{"compound": "TiNiCu2", "space_group": "P21/m, monoclinic", "system": "+1% biaxial strain parallel to (001)", "method": "DFT (r2SCAN)", "maximum first-shell bond length around nickel [angstrom]": 2.863, "strain component in the direction normal to (001) [%]": -0.802}
{"compound": "NiRh7Pd2", "space_group": "C2, monoclinic", "system": "-0.8% biaxial strain parallel to (001)", "method": "DFT (PBEsol)", "maximum first-shell bond length around nickel [angstrom]": 2.674, "strain component in the direction normal to (001) [%]": 0.513}
{"compound": "MoCo2NiSi5", "space_group": "Cm, monoclinic", "system": "[001] axis strained uniaxially by -0.5%", "method": "DFT (r2SCAN)", "maximum first-shell bond length around nickel [angstrom]": 2.407, "mean transverse strain ε_trans [%]": 0.152}
{"compound": "Ni5Ag3", "space_group": "Fmmm", "system": "-2.4% uniaxial strain along [100]", "method": "DFT (r2SCAN)", "maximum first-shell bond length around nickel [angstrom]": 2.879, "mean transverse strain ε_trans [%]": 0.874}
{"compound": "CoPt3Ni2Si3", "space_group": "Imm2, orthorhombic", "system": "[001] axis strained uniaxially by +0.5%", "method": "DFT (r2SCAN)", "maximum first-shell bond length around nickel [angstrom]": 2.861, "mean transverse strain ε_trans [%]": -0.236}
{"compound": "MnFePt2Ni4", "space_group": "Pmm2, orthorhombic", "system": "+1.6% biaxial strain parallel to (001)", "method": "DFT (PBEsol)", "maximum first-shell bond length around nickel [angstrom]": 2.660, "strain component in the direction normal to (001) [%]": -1.874}
{"compound": "Fe3Pt2Ni", "space_group": "C2/m, monoclinic", "system": "pressure: 9 GPa", "method": "DFT (PBEsol)", "maximum first-shell bond length around nickel [angstrom]": 2.609, "ΔV/V_0 [%]": -3.628}
{"compound": "NiPtAl12", "space_group": "P-1", "method": "DFT (r2SCAN)", "maximum first-shell bond length around nickel [angstrom]": 2.921}
{"compound": "VNi5", "space_group": "Cmmm", "system": "+3% uniaxial strain along [001]", "method": "DFT (r2SCAN)", "maximum first-shell bond length around nickel [angstrom]": 2.524, "mean transverse strain ε_trans [%]": -1.050}
{"compound": "Ni3Ag2In", "space_group": "C2, monoclinic", "system": "pressure: 20 GPa", "method": "DFT (r2SCAN)", "maximum first-shell bond length around nickel [angstrom]": 2.872, "ΔV/V_0 [%]": -10.07}
{"compound": "Gd2NiZn3", "space_group": "Pmm2, orthorhombic", "system": "[010] axis strained uniaxially by -0.75%", "method": "DFT (PBEsol)", "maximum first-shell bond length around nickel [angstrom]": 2.492, "mean transverse strain ε_trans [%]": 0.332}
{"compound": "nickel diselenide", "space_group": "C2/m, monoclinic", "system": "+3.6% biaxial strain parallel to (001)", "method": "DFT (r2SCAN)", "maximum first-shell bond length around nickel [angstrom]": 2.596, "strain component in the direction normal to (001) [%]": -3.393}
{"compound": "Fe5CoNi", "space_group": "Cm", "system": "-3% biaxial strain in the (100) plane", "method": "DFT (r2SCAN)", "maximum first-shell bond length around nickel [angstrom]": 2.998, "strain component in the direction normal to (100) [%]": 3.366}
{"compound": "Co4NiPt4Cu", "space_group": "Cm, monoclinic", "system": "pressure: 1.5 GPa", "method": "DFT (PBEsol)", "maximum first-shell bond length around nickel [angstrom]": 2.769, "ΔV/V_0 [%]": -0.614}
{"compound": "FeCoPd4Ni10", "space_group": "C2/m", "system": "+0.5% uniaxial strain along [010]", "method": "DFT (PBEsol)", "maximum first-shell bond length around nickel [angstrom]": 2.625, "mean transverse strain ε_trans [%]": -0.169}
{"compound": "TaCoNi2", "space_group": "Amm2, orthorhombic", "system": "+1.5% biaxial strain parallel to (001)", "method": "DFT (r2SCAN)", "maximum first-shell bond length around nickel [angstrom]": 2.774, "strain component in the direction normal to (001) [%]": -1.163}